Simulation summary

With harmonic transition-state theory on optB88-vdW//rev-vdW-DF2, we obtain for the reaction Mo(NH3)Cp2* → Mo(NH2)Cp2* + H* on Mo/N-terminated β-Mo2N(001) (remark: the same calculation in rev-vdW-DF2 missed its lab check on barriers; an adsorbate's ring lies on the surface, and has nearly left its metal) a log10 of the forward rate constant in s⁻¹ at 200 °C of 5.2, a log10 of the forward rate constant in s⁻¹ at 300 °C of 6.4, a log10 of the forward rate constant in s⁻¹ at 400 °C of 7.2 and a log₁₀(k_−1/s⁻¹), reverse step, per site with θ = 1 for each reacting adsorbate, T = 300 °C of -0.1.
Calculations on the reaction MoH2Cp2* → MoH2(Cp)* + (Cp)* on Mo(110) precovered with 6.8 O per nm² (1.75 nm² cell) with harmonic transition-state theory on r2SCAN+rVV10//rev-vdW-DF2 (remark: the same calculation in rev-vdW-DF2 missed its lab check on clean surfaces' barriers; an adsorbate's ring lies on the surface, and has nearly left its metal; may be too fast, as any rise to the separated fragments isn't counted) yield a log10 of the forward rate constant in s⁻¹ at 200 °C of 9.5, a log10 of the forward rate constant in s⁻¹ at 300 °C of 10.2 and a log10 of the forward rate constant in s⁻¹ at 400 °C of 10.6.
With harmonic transition-state theory on rev-vdW-DF2, we obtain for cyclo[CH(SiI2)CHCHCHCH](ads) → cyclo[CH(SiI)CHCHCHCH](ads) + I(ads) on Si/Ti-terminated TiSi2(131) (C54 structure, axes a < b < c) (remark: this method missed its lab check on barriers) a log10 of the forward rate constant in s⁻¹ at 200 °C of 10.1, a log10 of the forward rate constant in s⁻¹ at 300 °C of 10.5, a log10 of the forward rate constant in s⁻¹ at 400 °C of 10.7 and a log₁₀(k_−1/s⁻¹), reverse step, per site with θ = 1 for each reacting adsorbate, T = 300 °C of 4.8.
Calculations on the reaction Ti(CH3)(NH2)Cp2* + H* → Ti(NH2)Cp2* + CH4* on N/Ti-terminated TiN(100) with harmonic transition-state theory on RPBE//rev-vdW-DF2 yield a log10 of the forward rate constant in s⁻¹ at 200 °C, per site at unit coverages of 3.2, a log10 of the forward rate constant in s⁻¹ at 300 °C, per site at unit coverages of 4.9, a log10 of the forward rate constant in s⁻¹ at 400 °C, per site at unit coverages of 6.1 and a log₁₀(k_−1/s⁻¹), reverse step, per site with θ = 1 for each reacting adsorbate, T = 300 °C of -3.5.
With harmonic transition-state theory on optB88-vdW//rev-vdW-DF2, we obtain for the reaction Rh(EtCp)(cod)* → Rh(cod)* + (EtCp)* on Rh(111) precovered with 1.3 (EtCp) per nm² (1.57 nm² cell, cod: 1,5-cyclooctadiene) (remark: the same calculation in rev-vdW-DF2 missed its lab check on clean surfaces' barriers; the path may rise further; only an estimate, as no saddle converged; may be too fast, as any rise to the separated fragments isn't counted) a log10 of the forward rate constant in s⁻¹ at 200 °C of 2.6, a log10 of the forward rate constant in s⁻¹ at 300 °C of 4.3 and a log10 of the forward rate constant in s⁻¹ at 400 °C of 5.5.
With harmonic transition-state theory on RPBE//rev-vdW-DF2, we obtain for HCOOH* → COOH* + H* on Ru(0001) precovered with 5.9 Cl/nm² (periodic surface cell of 1.02 square nanometres) a log10 of the forward rate constant in s⁻¹ at 200 °C of 3.9, a log10 of the forward rate constant in s⁻¹ at 300 °C of 5.3, a log10 of the forward rate constant in s⁻¹ at 400 °C of 6.4 and a log₁₀(k_−1/s⁻¹), reverse step, per site with θ = 1 for each reacting adsorbate, T = 300 °C of 4.4.
With harmonic transition-state theory on RPBE//rev-vdW-DF2, we obtain for the reaction SiH3CH3* → SiH2CH3* + H* on Si-terminated Mo3Si(110) precovered with 3.7 N(CH3)2 per nm² (1.35 nm² cell) (remark: the layer rearranges into a higher form than its reference, and a lower one may exist; the search may have missed a lower arrangement of the layer) a log10 of the forward rate constant in s⁻¹ at 200 °C of 10.6, a log10 of the forward rate constant in s⁻¹ at 300 °C of 11.1, a log10 of the forward rate constant in s⁻¹ at 400 °C of 11.5, a log₁₀(k_−1/s⁻¹), reverse step, per site with θ = 1 for each reacting adsorbate, T = 300 °C of 10.8 and a log10 γ (reaction probability per gas-phase collision with the surface, no blocking by the layer, 300 °C) of -3.2.
Calculations on the reaction AlH2(N(CH3)3)* → AlH2* + N(CH3)3* on Al/Cu-terminated η2-CuAl(001) (axes b < c < a) with harmonic transition-state theory on optB88-vdW//rev-vdW-DF2 (remark: the same calculation in rev-vdW-DF2 missed its lab check on barriers) yield a log10 of the forward rate constant in s⁻¹ at 200 °C of 5.8, a log10 of the forward rate constant in s⁻¹ at 300 °C of 7.2, a log10 of the forward rate constant in s⁻¹ at 400 °C of 8.2 and a log₁₀(k_−1/s⁻¹), reverse step, per site with θ = 1 for each reacting adsorbate, T = 300 °C of 6.9.
Calculations on the surface reaction SiH2Cl2* → SiH2Cl* + Cl* over MnP-structured RhSi(011), Si-terminated, axes b < a < c, with a preadsorbed F density of 10.1 per nm² (periodic surface cell of 1.58 square nanometres) with harmonic transition-state theory on optB88-vdW//rev-vdW-DF2 (remark: the same calculation in rev-vdW-DF2 missed its lab check on clean surfaces' barriers; the surface itself rearranges; the layer rearranges into a lower form than its reference; the layer has a lower arrangement that the search missed; counts from the reactant's rearranged layer; the top may be too high, as its layer is in a higher form than the reactant's; may include a further rebuilding of the surface; only an estimate, as no saddle converged) yield a log10 of the forward rate constant in s⁻¹ at 200 °C of 5.9, a log10 of the forward rate constant in s⁻¹ at 300 °C of 7.0 and a log10 of the forward rate constant in s⁻¹ at 400 °C of 7.8.
With harmonic transition-state theory on rev-vdW-DF2, we obtain for CH3CH2C(ads) → CH3CHC(ads) + H(ads) on Ti5Si3(0001) with mixed Si/Ti termination (remark: this method missed its lab check on barriers; the program warned about an electronic state; the barrier may be too low, as DFT didn't follow the whole path) a log10 of the forward rate constant in s⁻¹ at 200 °C of 6.1, a log10 of the forward rate constant in s⁻¹ at 300 °C of 7.3, a log10 of the forward rate constant in s⁻¹ at 400 °C of 8.2 and a log₁₀(k_−1/s⁻¹), reverse step, per site with θ = 1 for each reacting adsorbate, T = 300 °C of -0.8.
Calculations on the decomposition of surface-bound CH4 to surface-bound CH3 and H on Si-terminated CoSi2(111) bearing a CH3 precoverage of 5.4 per nm² (periodic surface cell of 1.12 square nanometres) with harmonic transition-state theory on RPBE//rev-vdW-DF2 (remark: the surface itself rearranges) yield a log10 of the forward rate constant in s⁻¹ at 200 °C of -6.4, a log10 of the forward rate constant in s⁻¹ at 300 °C of -3.5, a log10 of the forward rate constant in s⁻¹ at 400 °C of -1.5 and a log10 γ (reaction probability per gas-phase collision with the surface, no blocking by the layer, 300 °C) of -17.2.
Calculations on the reaction SiI3CH2CHCH2* → CH2CHCH2* + SiI3* on Ni/Si-terminated NiSi(010) (axes b < a < c) with harmonic transition-state theory on rev-vdW-DF2 (remark: this method missed its lab check on barriers; only an estimate, as no saddle converged) yield a log10 of the forward rate constant in s⁻¹ at 200 °C of 7.5, a log10 of the forward rate constant in s⁻¹ at 300 °C of 8.7, a log10 of the forward rate constant in s⁻¹ at 400 °C of 9.5 and a log10 γ at 300 °C, γ = reaction probability per gas-surface collision of 0.0.